First-principles data

formula  symmetry  system  method  remark  result  experiment
AgCuGa2Se4  I-42m  same cell size and shape as AgCuAl2Se4  evGW0@r²SCAN  -  theoretical direct gap E_g,dir 0.630 eV  -
Pt6CdAg3  Pm  +2.25% (010) biaxial strain  HSE12s  doubtful  strain energy per atom 15.74 meV atom⁻¹  -
CaAgAs  I4/mmm  same cell size and shape as CaLiAs  optB86b-vdW  -  electronic DOS in a window of about ±0.2 eV centered on the Fermi energy 0.466 states/eV per atom  -
CrNi4  I4/m  -  MEAM (force field)  -  cell volume per atom 11.1 Å3/atom  -
Ni2GeO6  C2/m  -  r²SCAN  -  theoretical direct gap E_g,dir 1.760 eV  -
K2Na2ZrS3Se  Cm  -  DD-r²SCANH  -  theoretical direct gap E_g,dir 5.552 eV  -
Ti3C2Ta  P63/mmc  -  HISS  -  theoretical bandgap 0.00 eV  -
Ga2Te5  C2/m  -  rVV10  -  bulk modulus B 23 GPa  -
CaYZn4  F-43m  -  GGA-PBEsol  -  bulk modulus B 67 GPa  -
HfCu4Au  F-43m  -  OFR2  -  electronic DOS in a window of about ±0.2 eV centered on the Fermi energy 0.517 states/eV per atom  -
Cs2N3I  P4/mbm  -  HSE  -  theoretical bandgap 5.25 eV  -
WVCSi  Pmm2  -  MS0  -  formation energy 0.07 eV/atom  -
cadmium indium sulfide  I-42m  sheared by +1.5% between the [001] and [100] axes  GGA-PBEsol  doubtful  static dielectric constant 10.0  unstrained CdIn2S4 (Fd-3m): static permittivity 17
MgNb2Ni3  P4/mmm  same cell size and shape as MgNb2Ir3  GGA-PBEsol  -  lowest zone-centre optic mode frequency (negative when imaginary) 74.72 cm⁻¹  -
Sr4NiPtCu2P4  Imm2  +2% (001) biaxial strain  r²SCAN  without LO-TO splitting  highest optical phonon frequency at Γ 320 cm⁻¹  -
TmAgSe2  P-421m  -  GGA-PBEsol  -  cell volume per atom 23.2 Å3/atom  -
scandium vanadate  P2/c  -  GGA-PBEsol  doubtful  static dielectric constant 42.7  -
YHfInGa  F-43m  -  HSE  -  theoretical bandgap 0.00 eV  -
O1-nickel dioxide  -  -  DD-PBE0  -  theoretical direct gap E_g,dir 2.337 eV  -
Rb2LaBiTeS3  Pm  -  r²SCAN  -  cell volume per atom 32.6 Å3/atom  -
PdAu2Zn2  R-3m  -0.5% (0001) biaxial strain  GGA-PBEsol  -  cell volume per atom 15.0 Å3/atom  -
In5B2Sb3As4  R3m  -  PET-OMAD-S (machine-learned potential)  without LO-TO splitting  highest optical phonon frequency at Γ 571 cm⁻¹  -
RuTaO4  I4_1md  -  r²SCAN  -  theoretical bandgap 0.00 eV  -
CuAsO4  I-4  -  PBEsol+DMFT  -  largest long-lived d-shell local moment in the paramagnetic state 0.000 Bohr magnetons; largest unscreened (instantaneous) d-shell local moment 0.827 Bohr magnetons  -